Simulation summary

ZnSiCS (11-20) surface [R3m, no. 160], 6.6 Å slab by DFT-PBEsol => valence band maximum below the vacuum level 5.02 eV